With derived from a search for surface states (r²SCAN+rVV10), we obtain for CdInPS [#160] (remark: may differ on a face or cut of like energy) a fraction of the bulk semilocal band gap retained at the surface of 95 %.

With r2SCAN, we obtain for the (112) surface of NbW2B4 [Immm] a surface energy γ of 2.19 J m⁻².

With r2SCAN, we obtain for V2P5O16 [P2/c] (remark: the magnetic order is undecided) a maximum local magnetic moment of 1.18 μ_B, a saturation magnetization of 0.11 T, a magnitude of the spin polarization at the Fermi level of 100 % and a FM stabilisation energy against the most favourable competing order of 0.0 meV per magnetic atom.

With r2SCAN, we obtain for Heusler Fe2CrAl a K0 of 132 GPa.